r²SCAN gives CaAlPO (space group No. 26) a n(Al 3p) per atom summed over filled states of 1.3, an occupied Al 3p band center relative to the valence band maximum of -5.05 eV, a n(P 3p) per atom summed over filled states of 4.5, an occupied P 3p band center relative to the valence band maximum of -1.46 eV, a n(O 2p) per atom summed over filled states of 5.3 and an occupied O 2p band center relative to the valence band maximum of -4.82 eV.